DFT results

amorphous SiO2 with 4.1 OH per square nanometre, following O-H* + MoOCl4 → O-MoOCl3* + HCl, reaction MoOCl3* + H2 → MoHOCl2* + HCl, supercell area 1.45 nm², p_gas = 10 Pa | transition-state theory on optB88-vdW//r²SCAN+rVV10 (remark: not checked against measurements; one patch of a glass that a learned potential made; the slab has a lower form) | Arrhenius activation energy of the reaction from the adsorbed state (250 °C): 1.29 eV | log10 of the rate constant of the reaction from the adsorbed state in s⁻¹ (250 °C): -3.4 | log10 of the reverse rate constant in s⁻¹ (250 °C): 6.0 | Arrhenius activation energy of desorption of the gaseous product (250 °C): 0.36 eV | log10 of the rate constant of desorption of the gaseous product in s⁻¹ (250 °C): 11.2 | log10 of the reaction probability per collision (250 °C): -15.3